DFT results

[r²SCAN+D3(BJ)-ATM] InGaAl2P4 in Pmm2, neutral Al interstitial, 64-atom cell, from the pure elements (remark: doubtful): defect formation enthalpy ΔHf = 3.2 eV
[DFT (LDA)] BaSrCaRuO6 in F-43m (remark: not the ground state; doubtful): formation energy per atom = -2.7 eV/atom
[DFT-r2SCAN] trigonal In2PtMg6 in #157: lattice parameter a = 8.025 Å, lattice parameter c = 3.406 Å
[MACE-MPA-0 (machine-learned potential)] AlB2-type yttrium diboride, substitutional niobium on the yttrium site, 1 in every 18 substituted: energy of substitution = -0.2 eV
[vdW-DF2] AgAl3As2Te2 in P-4m2, S substituting for Te, 1 in 8 (remark: doubtful: it includes the strain energy of another functional's geometry): energy of substitution = -1.1 eV
[r²SCAN+D3(BJ)] AgInSe2O8 in C2/m, S substituting for O (site 2 of 3), 1 in 32 (remark: doubtful: it includes the strain energy of another functional's geometry): energy of substitution = 1.6 eV
[EAM (force field)] triclinic Ni3PdFe in #2: atomic volume = 12 Å³/atom
[rVV10] Nb2WMo2S10 in Cm, sheet, 1 layer: WF = 6.0 eV
[PET-OMat-S (machine-learned potential)] tetragonal Cd2Cu9Pr in #127: atomic volume = 15 Å³/atom
[DFT-HSE06] In3SnBi in C2/m, Cd substituting for In (next to 3 Bi, 6 In and 3 Sn), 1 in 18 (remark: doubtful): N(E) within ~0.4 eV of EF = 0.397 states/eV per atom
[DFT-PBEsol] CsKNH5 in Cm (remark: doubtful): conduction-band effective mass = 0.96 m_e
[DFT-HSE06] orthorhombic ScYGe2(010) surface in #26, 11.1 Å thick: WF = 3.5 eV
[vdW-DF-cx] Cs2HfBrI5 in I4mm, Te substituting for Br, 1 in 4: calculated maximum gap around the Fermi energy = 1.556 eV, calculated E_gap (HOMO-LUMO) = 0.000 eV
[DFT-PBEsol] Zr2SnSiTe2 in P-4m2, neutral Te vacancy, 24-atom cell, from the pure elements: defect formation enthalpy ΔHf = 3.0 eV
[DFT-HSE06] monoclinic ordered Hg0.4Zn0.6Se0.6Te0.4(010) surface in #8, 6.3 Å thick: mean distance to the closest neighbouring atom = 2.511 Å, slab thickness between the outermost nuclei = 4.945 Å, min. internuclear distance = 2.399 Å
[rev-vdW-DF2] Fe3Ge in Pm-3m, Si substituting for Ge, 25% Si: N(E) within ~0.4 eV of EF = 0.945 states/eV per atom, spin polarization near EF = -53.10 %, net spin magnetic moment per cell = 24.76 μB, largest single-site spin moment (m_max) = 2.089 μB